compound, symmetry, system, theory, remark, result
monoclinic ZrO2, P2_1/c, "bismuth replacing zirconium, total spin moment of 0 μB in the +1 charge state and 1 μB in the 0 charge state", HISS, "one charge is never the lowest (negative U); the host also self-traps holes; such barriers missed their lab check, and real ones can be far lower", "classical h⁺ capture barrier (CCD curve crossing, q_initial = 0) 0.60 eV; Marcus barrier for valence-band hole capture by the 0 charge state 0.43 eV"
amorphous Ga-Zn oxide (Ga:Zn = 5:1), -, "O atom (neighbours Ga at 1.84 Å (which has 4 O), Ga at 1.85 Å (4 O), Ga at 2.02 Å (4 O)), defect-free, quenched sample 5, 1 eV broadening, energy scale calibrated to ZnO's measured peak", LAK with a full core hole on r2SCAN geometries, such values missed their lab check; a learned potential made the glass, O K-edge absorption onset at a cross section of 0.25 Mb 532.56 eV; center of mass of the O K-edge XAS spectrum between 528 and 548 eV 538.69 eV; photon energy of the 1st of 3 absorption maxima at the oxygen K edge 534.0 eV; O K-edge XAS peak position (peak 2 of 3) 536.8 eV; photon energy at the 3rd of 3 O K-edge absorption maxima 538.9 eV
single Mg atom adsorbed on clean InP(110), -, -, r2SCAN+rVV10, "this method missed its lab check on barriers; the adatom is metastable, as it's lower once it enters or rearranges the surface; the program warned about an electronic state", E_a for hopping along the second-fastest diffusion direction 1.271 eV
Ir, Fm-3m, "step along [001] on the (110) surface, unreconstructed, one layer high, from the vicinal (210) surface with terraces 4.1 Å wide", DFT-PBEsol, -, "E_step(unrelaxed) − E_step(relaxed) per step period 26 meV; number of missing neighbors within 3.25 Å per step period, in excess of those of the terraces 1; repeat distance along the step 3.84 Å; h_step 1.36 Å"
am-HfO2 with a surface OH concentration of 6.7 per nm², -, "surface O atom (bonded to H and 2 Hf, and to Ta of the adsorbate; 2.4 Å below the adsorbate-free surface's top heavy atom) beside intact adsorbed TaF5, 0.84 nm⁻² coverage", HSE06 ΔSCF on r2SCAN+rVV10 geometries, "its lab check passed, but had no case like this; one small patch, and a learned potential made the glass", "O 1s binding energy (referenced to the vacuum level of the adsorbate-free surface, calibrated to one measured line) 537.01 eV; O 1s binding energy shift relative to the substrate peak 2.66 eV"
the second transition state in the aqueous cleavage of the Si-N bond of SiF3-N(CH3)2 (a cluster model of SiCN) by HF with H3O⁺, -, "3 further explicit waters, etchant at 1 mol/L, its parts already together, associative path; at this point: Si-O forms", B3LYP-D4/C-PCM, -, Si–N(leaving group) distance 1.940 Å; imag. freq. (abs. value) 68 cm^-1; forming Si–O bond distance 2.813 Å; angle of the bond being formed to the leaving-group bond 80 degrees
am-Al2O3 with a surface OH concentration of 7.2 per nm², -, "surface O atom (bonded to H and Al, and to Al of the adsorbate; 0.5 Å below the adsorbate-free surface's top heavy atom) beside the adsorbed product of the step O-H* + AlMe3 → O-AlMe2* + CH4, 0.90 nm⁻² coverage", r2SCAN+rVV10, "one small patch, and a learned potential made the glass; the surface is metastable, as it has a lower form; the product may have lower forms", O–H bond length 0.96 Å; O–Al bond length 1.90 Å; O–Al bond length to the adsorbate 1.81 Å
(CH3)2NNH2 adsorbed on Ru(0001) precovered with 1.9 chd per nm², -, "1.59 nm² cell, chd: 1,3-cyclohexadiene", rev-vdW-DF2, this method missed its lab check on clean surfaces, adsorption energy (negative values indicate binding) -1.28 eV
SiC, P63mc, "cleavage on the (11-20) plane, 4H polytype, cut between atomic planes 1.54 Å apart, with Si and C outermost on both sides", DFT-r2SCAN, -, unrelaxed separation energy at an opening displacement of 1.05 Å 4.896 J m-2; unrelaxed separation energy at an opening displacement of 1.4 Å 6.120 J m-2; unrelaxed separation energy at an opening displacement of 1.9 Å 7.027 J m-2; unrelaxed separation energy at an opening displacement of 2.6 Å 7.467 J m-2; unrelaxed separation energy at an opening displacement of 3.6 Å 7.620 J m-2; unrelaxed W_sep at large separation 7.660 J m-2
Ti_1 on Mo(211), -, -, r2SCAN+rVV10, the slab's magnetism may be an artefact, "adatom–Mo bond length (shortest) at the most stable site 2.52 Å; adsorption height at the most stable site, measured from the clean surface's topmost atom 1.21 Å; Bader charge at the preferred adsorption site 0.81 e; magnitude of the adatom's Hirshfeld magnetic moment (spin only) at the lowest-energy site 0.72 μ_B"
"a 2-atom Al cluster on W(110), with half a layer of O in threefold hollows (2×1)", -, "lowest form found, including any reaction with the surface", RPBE, "the same calculation in r2SCAN+rVV10 missed its lab check; it reacts with the surface, and a lower structure may well be missing", binding energy per atom relative to isolated adatoms (positive = bound) 0.66 eV; energy per atom relative to the bulk metal -0.18 eV; energy released per atom on forming the adsorbed cluster from free gas-phase atoms (positive if exothermic) 3.34 eV
C on Si's site near the interface of SiO2 on the polar faces of 4H-SiC, -, "2.3 Å into the amorphous SiO2 from interface 2, the C face, (000-1), of 4H-SiC against SiO2, at a site bonded to 4 O", TASK, one site in one model; a metastable level in HSE06; includes a wider rearrangement of the stack; involves a charge that breaks a bond of the interface's own; not converged with the cell's size; the same calculation in HSE06 missed its lab check, "ε(0/-1) − E_VBM, 4H-SiC 1.50 eV; ε(-1/-2) − E_VBM, 4H-SiC 2.16 eV"
Ta2N, P-31m, cadmium interstitial, PBEsol on r2SCAN geometries, not checked against measurements, solution energy of Cd relative to bulk Cd 8.81 eV
"amorphous multicomponent oxide with In, Ga and Zn cations in a mole ratio of 3:1:1", -, "O atom (bonded to 3 In and 1 Ga; 3.89 Å from the defect) at interstitial H (charge -1; as a hydroxyl; nearest metals In at 2.3 Å, Zn at 2.3 Å, Zn at 2.6 Å, In at 2.7 Å and In at 2.8 Å)", DFT-r2SCAN, "not checked against measurements; a learned potential made the glass; it may ionize in a larger cell; metals trap two of the electrons, and in HSE06 such forms are almost never as stable as charge +1; without the cell's charged background, about 0.2 eV higher per unit of positive charge; with the core hole its sign may differ", initial-state O 1s core-level binding energy shift relative to the O average in the defect-free film 0.11 eV; initial-state O 1s core-level shift (CLS) from the same atom's binding energy in the pristine structure -0.08 eV
hydroxylated bixbyite Y2O3(111) surface with 3.1 bridging OH/nm², -, "band of the symmetric Mo-O stretch of O bonded to Mo and Y (one mode per cell) at the reacting site after the step O-H* + MoO2Cl2 → O-MoO2Cl* + HCl, cell area 1.9 nm²", rev-vdW-DF2, the product may have lower forms, ⟨d⟩ of the stretching bonds 1.738 Å
"Si(100)-(2×1), with one F on each dimer atom", -, "etch step (*Si)2SiF2 + Br2(g) → (*Si)SiBrF2 + *SiBr (Br2 breaking the Si-Si back bond; once the site has reacted with 1 F2), 1.18 nm² cell", r2SCAN+rVV10, "its k-points omit Γ, so the gap may be too wide", "highest occupied level of the slab relative to the vacuum level before reaction -6.76 eV; E_LUMO (slab, before reaction, vs. vacuum) -5.31 eV"
interstitial H atom close to the interface of amorphous SiO2 with single-layer MoS2, -, "0.4 Å into monolayer MoS2 from interface 1, bonded to 1 O in charge state +1 and to 1 S in charge state -1", TASK, one site in one model; includes a wider rearrangement of the stack; its depth differs with its charge; the same calculation in HSE06 missed its lab check, defect effective U parameter centered on charge state 0 0.36 eV
formation of Ru(CH2CHCH2)2(SiH2Cl)Cl from Ru(CH2CHCH2)2 and SiH2Cl2 by gas-phase oxidative addition, -, -, ωB97M-V//ωB97X-D3(BJ), "this method missed its lab check on transition metals' reaction enthalpies; a species has a lower, rearranged form", "heat of reaction ΔH at 298 K -112.2 kJ mol⁻¹; ΔG_rxn (100 °C, 1 bar) -43.0 kJ mol⁻¹; ΔG_rxn (200 °C, 1 bar) -24.3 kJ mol⁻¹; ΔG_rxn (300 °C, 1 bar) -5.8 kJ mol⁻¹; ΔG_rxn (400 °C, 1 bar) 12.5 kJ mol⁻¹"
B4 ZnO, -, "technetium replacing zinc, charge +2, spin 1/2, about Cs symmetry, nucleus: O with 3 Zn at 2.02 Å and 1 Tc at 2.09 Å, 2.09 Å from the atom with the most spin", r2SCAN on HSE06 geometries, "the ground state is unsure; rough, as it's sensitive to the k-mesh; in a test radical the isotropic part was over 25% off the all-electron value", ¹⁷O hyperfine coupling (A_xx + A_yy + A_zz)/3 -4.46 MHz; anisotropic part b of the ¹⁷O hyperfine interaction (A∥ = a_iso + 2b) -5.74 MHz
"amorphous multicomponent oxide with In, Ga and Zn cations in a mole ratio of 3:2:1", -, "Ga atom (bonded to 5 O; 3.55 Å from the defect) at interstitial H (charge -1; as H on metal; nearest metals Zn at 1.7 Å, Zn at 1.8 Å, Ga at 3.1 Å, Zn at 3.1 Å and Ga at 3.2 Å)", HSE06 on r2SCAN geometries, such values missed their lab check; a learned potential made the glass; usually not the lowest form at this charge, C_Q (e²qQ/h) of ⁷¹Ga -6.5 MHz
F on N's site near the interface of Si3N4 on the polar faces of GaN, -, "6.1 Å into the GaN from interface 1, the Ga face, (0001), of GaN against Si3N4", DFT-HSE06, one site in one model; this method missed its lab check, energy of the +2/0 transition level relative to the valence-band edge of GaN 2.60 eV
cubic BAs, -, "scandium replacing boron, total spin moment of 1 μB in the +1 charge state and 0 μB in the 0 charge state", DFT-r2SCAN, it has rearranged away from the named sites; one charge would lose its carrier to a band; such values missed their lab check, "effective mode energy in charge state +1, one-dimensional +1/0 configuration coordinate 15 meV; Franck–Condon relaxation energy in charge state 0 after a vertical transition from charge state +1 0.36 eV; Huang–Rhys factor on the q = 0 potential energy surface, starting from the q = +1 structure 20; effective mode energy in charge state 0, one-dimensional +1/0 configuration coordinate 18 meV; FWHM at 0 K of the luminescence from electron capture by a centre of charge +1 0.10 eV"
excess Fe atom in non-crystalline Al2O3, -, "defect charge +3, energetically preferred site of each cell, arithmetic mean over cells", DFT-r2SCAN, this method missed its lab check; a learned potential made the glass, nearest-neighbor distance of Fe 1.87 Å
hydroxylated (101) face of α-cristobalite SiO2 with 4.9 OH nm⁻² present as single silanols, -, "band of the skeletal bend at N bonded to two C and Mo (mixed with the Mo-N stretch of N bonded to two C and Mo; one mode per cell) at the reacting site after the step O-H* + Mo(NtBu)2(NMe2)2 → O-Mo(NtBu)2(NMe2)* + HNMe2, cell area 1.6 nm²", DFT-PBEsol, not checked against measurements; the product may have lower forms, I_IR per cell (E ⊥ surface) 0.5 km/mol
NbOI2-type monolayer NbOI2, -, "under -1% biaxial strain, relaxed from a polar initial structure", r2SCAN+rVV10, not checked against measurements, "2D stress along the metal–oxygen chain axis (tensile positive) -1.12 N/m; 2D stress σ along the halide-bridged axis, positive for tension -0.81 N/m"
bare GaAs(110), -, "band of the Ga-O stretch of O bonded to Ga and Mo (mixed with the skeletal bend at Mo bonded to As, Cl and two O; skeletal bend at Ga bonded to three As and O; one mode per cell) at the reacting site after the step MoO2Cl2 → MoO2Cl* + Cl*, cell area 1.4 nm²", DFT-PBEsol, "not checked against measurements; the product may have lower forms; rough, from few k-points", in-plane IR intensity per cell (x + y) 130 km/mol
an SnS-type monolayer of GeSe, -, "at -2% strain along the armchair axis with the other axis held, in a form that is relaxed from a start with the two planes slid opposite ways, and the metals close together between the chalcogens, on the polar form's lattice", r2SCAN+rVV10, "not checked against measurements; the gap closes away from the polar form, so it's sensitive to the k-mesh", energy referenced to the polar state -83.69 meV per 4-atom cell
bare Ag(111), -, "ordered monolayer of the phosphonic acid C12H11O3P (R-PO(OH)2 → RPO3H* + ½ H2, R = biphenyl-4-yl), 3.97 molecules per nm², 2 per cell", rev-vdW-DF2, -, "mean molecule–substrate bond count 3 per molecule; avg. bond length, adsorbate O to substrate Ag 2.40 Å"
"surface step SiH3SiH2(ads) → SiH3(ads) + SiH2(ads) on RuSi(110) (CsCl type, Ru/Si termination) with 8.2 preadsorbed Si per nm²", -, surface cell area 0.97 nm², RPBE//rev-vdW-DF2, the clean surface's value is doubtful, "transition-state energy relative to that on the clean surface, both referenced to the gas phase 0.96 eV"
beta-Ga2O3, -, "complex formed by lithium replacing gallium and an oxygen-site vacancy, charge +2, spin 1, on the Ga site with 4 O at a mean 1.84 Å and the O site with 3 Ga at a mean 1.91 Å, about Cs symmetry, nucleus: Li with 3 O at 1.76 to 1.84 Å, part of the defect, 1.84 Å from the atom with the most spin", DFT-HSE06, -, ⁷Li isotropic hyperfine coupling constant -4.76 MHz; anisotropic ⁷Li hyperfine constant b (A∥ = a + 2b) 1.88 MHz; nuclear quadrupole coupling constant of lithium-7 -0.40 MHz; η_EFG 0.56; N↑ − N↓ in the atom's Voronoi cell -0.006 electrons; s-projected spin magnetization within the atom's PAW sphere -0.001 electrons
"tetragonal HfO2:Ca,Mo (P42/nmc, 3.12% Ca and 3.12% Mo relative to all cations)", -, "0 GPa, Hf30CaMoO64 quasirandom supercell, single configuration", DFT-PBEsol, "the same calculation in r2SCAN+rVV10 missed its lab check; the tetragonal cell is distorted, and is tetragonal only on average; linear only in small fields", average clamped static dielectric constant 47.9; lowest principal clamped static permittivity ε^S 21.7; middle principal static relative permittivity at fixed strain 57.9; largest principal static dielectric constant at fixed strain 63.9
substitutional Sn on the Ni site in amorphous Ni60Nb40, -, avg. over sites, PBEsol on r2SCAN geometries, not checked against measurements; a learned potential made the glass; only 1 site gave a value; sites were chosen for an easy hop of the host's atom, "dopant–vacancy pair binding energy, adjacent Ni vacancy, positive if attractive 0.29 eV; E_m into a neighbouring V_Ni 0.17 eV"